Computed values

Cd1 Mg3 S8 Zn4 in No. 6 by MACE-MPA-0 (machine-learned potential) → lowest optical phonon at the zone centre (negative if imaginary) 42.49 cm⁻¹
HgTe in P3221 by DFT-PBE → lowest optical phonon at the zone centre (negative if imaginary) 15.21 cm⁻¹
Ge1 Si1 W1 in No. 153 by DFT (r2SCAN) → lowest optical phonon at the zone centre (negative if imaginary) 129.1 cm⁻¹
matlockite (PbFCl) by DFT-PBEsol → lowest optical phonon at the zone centre (negative if imaginary) 46.25 cm⁻¹, mean electronic relative permittivity 4.808, long-wavelength refractive index (mean over directions) 2.193, birefringence (extraordinary less ordinary index) -0.134 [measured: refractive index = 2.15 (single crystal, at 420 nm)]
C, two-dimensional crystal, +2% uniaxial strain in its plane, at right angles to a shortest lattice vector by PET-MAD-S 1.6 (machine-learned potential) → lowest optical phonon at the zone centre (negative if imaginary) 812.3 cm⁻¹
Ga1 N1 by PET-OMat-S (machine-learned potential) → lowest optical phonon at the zone centre (negative if imaginary) 146.9 cm⁻¹
Mo4 W3 in No. 160 by PET-OMat-S (machine-learned potential) → lowest optical phonon at the zone centre (negative if imaginary) 30.07 cm⁻¹
Pt1 Rh2 in No. 155 by MACE-MPA-0 (machine-learned potential) → lowest optical phonon at the zone centre (negative if imaginary) 80.22 cm⁻¹
Cl4 K2 Pd1 in No. 123 by rev-vdW-DF2 → lowest optical phonon at the zone centre (negative if imaginary) 85.47 cm⁻¹
Mo1 Se2, two-dimensional crystal by PET-OMAD-S (machine-learned potential) → lowest optical phonon at the zone centre (negative if imaginary) 163.5 cm⁻¹
elpasolite Cs₂LiLuCl₆ by DFT (r2SCAN) → lowest optical phonon at the zone centre (negative if imaginary) 53.94 cm⁻¹
Al2 Na2 Sb1 Si1 in No. 99 by PET-OMat-S (machine-learned potential) → lowest optical phonon at the zone centre (negative if imaginary) 87.86 cm⁻¹